Calculated properties

hydroxylated α-Al2O3(0001) surface with 15.3 bridging OH groups per nm², band of the antisymmetric C-H stretch of CH2 bonded to two C (one mode per cell) at the reacting site after the step Ru(chd)(CO)3 → Ru(chd)(CO)2* + CO (chd = 1,3-cyclohexadiene), 1.4 nm² cell / DFT-PBEsol (remark: the product may have lower forms) / mean bond distance of the stretching bonds: 1.104 Å
isolated slab with 6 metal-atom layers built from bulk P42/nmc HfO2 in the (101) orientation, indexed on a 3.6 × 3.6 × 5.2 Å cell, bare, doped with 2 Lu for Hf and 1 O vacancy per 45 Å² cell, dopants in the outermost cation layer / LDA on r²SCAN+rVV10 geometries (remark: the same calculation in r2SCAN+rVV10 missed its lab check; the doped film is only metastable; includes the doped film's leaving its phase with the dopants in the middle) / segregation energy of Lu from the film's middle, negative if favorable: -0.016 eV per Lu
Hf diffusion along the (11-21)[1-100] symmetric tilt grain boundary in hcp Ru / RPBE (remark: the same calculation in r2SCAN missed its lab check) / energy of Hf in the substitutional position above its ground-state configuration there: 0.00 eV / energy difference between the substitutional Hf–vacancy pair on Ru sites and the most stable state of Hf there: 1.29 eV
o-HfO2 in #29, pair made of Sc incorporated on the Hf sublattice and N incorporated on the O sublattice (Sc_Hf–N_O), charge +1, spin 1/2, on the O site with 3 Hf at a mean 2.10 Å, about C1 symmetry, nucleus: Hf with 7 O at 2.09 to 2.29 Å, 3.08 Å from the atom with the most spin / DFT-HSE06 (remark: the electron may be partly the host's own) / Voronoi spin population of the atom: 0.008 electrons / N_s↑ − N_s↓ in the atom's PAW sphere: 0.001 electrons / site-projected net spin of p character (PAW sphere): 0.001 electrons / atomic d spin population ρ_d (PAW sphere): 0.006 electrons
bare Cu2O(111), reaction Cu* + HCl(g) + TMEDA(g) → Cu vacancy holding 1 H + CuCl(TMEDA)(g) (TMEDA = tetramethylethylenediamine) at a top Cu atom (originally bonded to 1 O), 1.24 nm² cell / rev-vdW-DF2//r²SCAN+rVV10 (remark: not checked against measurements; its electronic state is in doubt) / overall ΔE per removed atom: -0.72 eV
the reaction Ti(CH3)Cl3* + SiCl3* → Ti(CH3)Cl2* + SiCl4* on Si/Ti-terminated Ti5Si3(0001) / RPBE//rev-vdW-DF2 (remark: the program warned about an electronic state; the path may rise further; only an estimate, as no saddle converged) / activation energy relative to the separately adsorbed reactants: 3.30 eV
reaction TiCl4* → TiCl3* + Cl* on Al-terminated γ-TiAl(110) precovered with 8.8 H per nm², 1.37 nm² cell / harmonic transition-state theory on rev-vdW-DF2 (remark: this method missed its lab check on clean surfaces' barriers; may be too fast, as any rise to the separated fragments isn't counted) / log10 of the forward rate constant in s⁻¹ at 200 °C: 8.2 / log10 of the forward rate constant in s⁻¹ at 300 °C: 9.1 / log10 of the forward rate constant in s⁻¹ at 400 °C: 9.7 / log10(reaction probability per collision from the gas) at 300 °C, site blocking by the layer ignored: 0.0
Ge in #227, ordered alloy with C substituting for 1 of 16 Ge atoms, neutral Ge15C cell of symmetry F-43m, in shear on (111) along [11-2], other stresses relaxed / DFT-r2SCAN (remark: not checked against measurements; earlier instabilities weren't tested) / τ_ideal (true shear stress, first peak): 6.05 GPa / critical engineering shear strain at the stress peak: 28 % / Δτ_ideal/τ_ideal(pure host): -2.3 %
zinc impurity at the CSL Σ9 (114)[1-10] symmetric tilt boundary in fcc iridium, one solute atom per 1.25 nm² / RPBE (remark: only its sign in r2SCAN was checked against measurements; the parted cell's thin grains changed as it relaxed) / Rice-Wang embrittlement energy per solute atom, signed negative for embrittlers and positive for cohesion enhancers, solute at its lowest-energy site on either fracture surface: -0.81 eV
m-ZrO2, pair made of Si incorporated on the Zr sublattice and La incorporated on the Zr sublattice (Si_Zr–La_Zr), charge 0, spin 1/2, about C1 symmetry / PBEsol on HSE06 geometries (remark: a lower, rearranged state exists) / summed spin population Σρ(La): 0.01 electrons / summed spin population Σρ(O): 1.00 electrons / summed spin population Σρ(Si): 0.00 electrons / summed spin population Σρ(Zr): -0.02 electrons
β-Si3N4, pair made of antisite Si on the N sublattice and Mg incorporated on the Si sublattice (Si_N–Mg_Si), charge 0, spin 1/2, on the N site with 3 Si at a mean 1.73 Å, about Cs symmetry, nucleus: Mg with 3 N at 2.12 to 2.18 Å and 1 Si at 2.45 Å, part of the defect, 2.53 Å from the atom with the most spin / DFT-HSE06 (remark: the isotropic part lacks core polarization) / isotropic hyperfine constant a(²⁵Mg): 4.11 MHz / axial component b of the ²⁵Mg hyperfine tensor (A_∥ = A_iso + 2b): -3.41 MHz
interstitial H defect near the a-SiO2/β-Ga2O3 interface with (010) orientation, 0.0 Å into the β-Ga2O3 from interface 2, bonded to 1 O at charge +1, bonded to 1 Ga at charge -1 / HISS (remark: one site in one model; the same calculation in HSE06 missed its lab check) / (+1/-1) trap energy level above the β-Ga2O3 valence band (E_T − E_V): 5.04 eV
ruthenium diffusion along the CSL heterointerface of Rh(111) and Ta-terminated TaN(0001) in the WC structure, matched at 16:13 surface cells, rotated by 13.9°, TaN strained by 1.5% and 1.5% / RPBE (remark: the same calculation in r2SCAN missed its lab check; an idealized interface) / migration barrier of the Ru_Rh–V_Rh complex in the [-101] direction: 1.51 eV / migration barrier of the Ru_Rh–V_Rh complex in the [1-21] direction: 1.51 eV
the aqueous cleavage of the Si-O bond of Si(OH)3-OAl(OH)3⁻ (a cluster model of a silicate of Al) by water (helped by H3PO4), 3 further explicit waters, etchant at 1 mol/L, associative path / ωB97M-V/C-PCM//B3LYP-D4 (remark: this method missed its lab check; the metal has fewer neighbors than in many solids, so may react far more easily than its film; the metal may hold too few waters; forms with a further bridge, which can be much lower, were left out) / decadic logarithm of the Eyring–Polanyi rate per bond in s⁻¹ at 25 °C with etchant at 1 mol dm⁻³: 1.1
TiSi2O6 (amorphous), reaction Si-O + H2O → Si-OH + H-O of one molecule with one Si-O bond, at one 1.61 Å bond picked for a low transition state, with the attacked Si bonded to 4 O, and the leaving O to 1 Si and 2 Ti at angles of 111° and 138° to the bond / r²SCAN+rVV10 (remark: barely checked against measurements; a learned potential made the glass; other bonds change too; probably about 0.2 eV too low, to judge by coupled cluster on molecules; the search is unsure in glasses with a metal; the attacked bond doesn't fully break; counted from a lower form of the glass) / transition-state energy relative to the gas-phase molecule and pristine glass: -0.18 eV
gas-phase protolysis MgCp2 + HCOOH → Mg(HCOO)Cp + CpH / transition-state theory with Eckart tunneling on r²SCAN-D4//ωB97X-D3(BJ) (remark: the same calculation in ωB97M-V missed its lab check on rates; overstated, as the saddle lies below the reactants) / log10 rate constant (cm3 molecule-1 s-1, 100 °C, high-P limit): -9.6 / log10 rate constant (cm3 molecule-1 s-1, 200 °C, high-P limit): -10.1 / log10 rate constant (cm3 molecule-1 s-1, 300 °C, high-P limit): -10.8 / log10 rate constant (cm3 molecule-1 s-1, 400 °C, high-P limit): -11.2
clean Ni(111) surface, surface Ni atom (bonded to 9 Ni, and to N of the adsorbate; 0.1 Å above the adsorbate-free surface's top heavy atom) beside the adsorbed product of the step NH3 → NH2* + H* (NH3 dissociates at a bond to H), coverage 1.20 per nm² / PBEsol ΔSCF on r²SCAN+rVV10 geometries (remark: its calibration, in a metal, may not carry over; the product may have lower forms; about the mean of a spin-split line) / binding energy of the Ni 2p3/2 photoemission line (zero at the Fermi level, calibrated using one measured line): 852.27 eV
α-quartz SiO2, pair made of P incorporated on the Si sublattice and C incorporated on the O sublattice (P_Si–C_O), in its lowest form at each charge / DD-r²SCAN (remark: the supercell may bias an open shell's anisotropy; not checked against measurements) / minimum principal component of the elastic dipole tensor for q = 0 (positive = expansive): -2.5 eV / middle principal value of the elastic dipole tensor P_ij at q = 0 (positive = expands the crystal): -0.7 eV / P_1 in the 0 charge state (elastic dipole principal values ordered P_1 ≥ P_2 ≥ P_3, positive for dilatation of the crystal): 3.9 eV
wurtzite InN, Mo incorporated on the In sublattice (Mo_In), charge +3, no free-carrier scattering, 1e20 defects/cm³, averaged over directions / HSE06 (partly with r²SCAN force constants) + T-matrix and Boltzmann transport (remark: the same calculation in r2SCAN missed its lab check on dopants that give free carriers; the change in the bonds probably reaches beyond the atoms calculated; from a small supercell, whose images affect the defect strongly) / κ_L (300 K, defect mass perturbation only): 121 W m-1 K-1
Mg1 O1 in #225, pair made of Na incorporated on the Mg sublattice and B incorporated on the Mg sublattice (Na_Mg–B_Mg), charge -1, spin 1/2, about Cs symmetry, nucleus: Na with 6 O at 2.17 to 2.23 Å and 1 B at 2.56 Å, part of the defect, 2.56 Å from the atom with the most spin / PBEsol on HSE06 geometries / ²³Na quadrupolar coupling constant C_Q: -0.85 MHz / Voronoi spin population of the atom: 0.007 electrons
V_N near the Al2O3/Al0.25Ga0.75N(0001) interface, 1.5 Å into the Al0.25Ga0.75N from interface 1, the Ga face, (0001), of Al0.25Ga0.75N against Al2O3 / DFT-HSE06 (remark: one site in one model; one charge is only metastable; the defect moves or rebonds away from this site; this method missed its lab check) / (+1/0) charge transition level above the VBM of Al0.25Ga0.75N: 4.17 eV / (+1/-1) charge transition level above the VBM of Al0.25Ga0.75N: 3.75 eV
wurtzite AlN in P63mc, C on N's site next to O on N's site, charge +1, spin 1/2, about C1 symmetry, nucleus: N with 4 Al at 1.86 to 1.94 Å, 3.08 Å from the atom with the most spin / DFT-HSE06 / ¹⁴N HFC principal value A_ii (lowest in magnitude): 3.41 MHz / principal component of A(¹⁴N) with the second-largest magnitude: 3.45 MHz / principal ¹⁴N hyperfine coupling constant of largest magnitude: 12.2 MHz / core-polarization contribution to the ¹⁴N isotropic hyperfine coupling constant: -2.75 MHz
Ni adatom on freestanding 1L b-Sb (buckled antimonene) / r²SCAN+rVV10 (remark: not checked against measurements) / defect formation energy in the neutral charge state, with the Ni chemical potential set by fcc Ni: 0.94 eV
a shorted capacitor of polar (Pca21) Hf0.5Zr0.5O2 (001) between Ti-ended TiN(111) electrodes, 8 cation planes thick, ordered alloy, rock-salt TiN strained to fit the film, abrupt single-domain model, polarization counted from cubic fluorite, polarized from bottom to top, with one added O atom between cation planes 6 and 7 from the bottom, one per 79 Å², neutral cell / LDA on r²SCAN+rVV10 geometries (remark: not checked against measurements; the film became distorted at an interface) / oxygen insertion energy referenced to O2 at 0 K, uncorrected: -4.74 eV